crystal & theory & remark & result \\
\hline
SnO₂–Ga₂O₃–WO₃ glass (65.8 mol% SnO₂, 24.2 mol% Ga₂O₃, 9.9 mol% WO₃) & r²SCAN+rVV10 & a learned potential made the glass & density (d) 6.174 g/cm3; modulus of elasticity 121 GPa; average cation coordination 5.36; mean bond length ⟨d⟩ 1.994 Å; formation energy E_f -1.87 eV/atom \\
ZrO₂-HfO₂ glass (36 mol% HfO₂, balance ZrO₂) & r²SCAN & a learned potential made the glass & εs 21.8 \\
amorphous Al70Ca30 oxide & r²SCAN+rVV10 & a learned potential made the glass & density (d) 3.013 g/cm3; modulus of elasticity 112 GPa; average cation coordination 4.89; mean bond length ⟨d⟩ 2.028 Å; formation energy E_f -3.27 eV/atom \\
SiO₀.₃₃N₁.₁₁ glass & r²SCAN with HSE06's shift & a learned potential made the glass & calculated Tauc gap 4.73 eV; refractive index at a wavelength of 633 nm 1.930 \\
Si₀.₆₅Al₀.₃₅O₀.₇₇N₀.₇₁ glass & r²SCAN with HSE06's shift & a learned potential made the glass & calculated Tauc gap 5.30 eV; refractive index at a wavelength of 633 nm 1.811 \\
Al₂O₃–Ta₂O₅–TiO₂ glass (47.7 mol% Al₂O₃, 32.4 mol% Ta₂O₅, 19.8 mol% TiO₂) & r²SCAN & a learned potential made the glass & εs 13.3 \\
amorphous Sb5Te80Se15 & r²SCAN with HSE06's shift & a learned potential made the glass & refractive index at a wavelength of 1550 nm 4.757 \\
SnO₂–ZnO–Ga₂O₃ glass (75.1 mol% SnO₂, 19 mol% ZnO, 5.8 mol% Ga₂O₃) & r²SCAN with HSE06's shift & a learned potential made the glass & calculated Tauc gap 2.28 eV; refractive index at a wavelength of 633 nm 2.061 \\
amorphous Si70Al30 oxynitride with 31% N & r²SCAN with HSE06's shift & a learned potential made the glass & calculated Tauc gap 5.64 eV; refractive index at a wavelength of 633 nm 1.718 \\
Al₂O₃-HfO₂ glass (molar ratio 72.4:27.6) & r²SCAN+rVV10 & a learned potential made the glass & density (d) 4.442 g/cm3; modulus of elasticity 159 GPa; average cation coordination 4.86; mean bond length ⟨d⟩ 1.868 Å; formation energy E_f -3.32 eV/atom \\
ZrO₂–HfO₂–Nb₂O₅ glass (69.9 mol% ZrO₂, 22.6 mol% HfO₂, 7.5 mol% Nb₂O₅) & r²SCAN & a learned potential made the glass & εs 25.2 \\
amorphous Ge38Ga19Se43 & r²SCAN & a learned potential made the glass & εs 18.7 \\
HfO₂-ZrO₂-Lu₂O₃ glass (molar ratio 83.2:11.6:5.3) & r²SCAN & a learned potential made the glass & εs 19.1 \\
Ga₂O₃-SnO₂-In₂O₃ glass (37.9 mol% Ga₂O₃ and 13.6 mol% In₂O₃, balance SnO₂) & r²SCAN with HSE06's shift & a learned potential made the glass & refractive index at a wavelength of 633 nm 2.004 \\
Ga₂O₃–SiO₂–ZnO glass (34.2 mol% Ga₂O₃, 40.3 mol% SiO₂, 25.5 mol% ZnO) & r²SCAN & a learned potential made the glass & εs 9.01 \\
ZnO-MgO glass (molar ratio 71:29) & r²SCAN+rVV10 & a learned potential made the glass & density (d) 4.749 g/cm3; modulus of elasticity 91.3 GPa; average cation coordination 4.12; mean bond length ⟨d⟩ 1.983 Å; formation energy E_f -1.88 eV/atom \\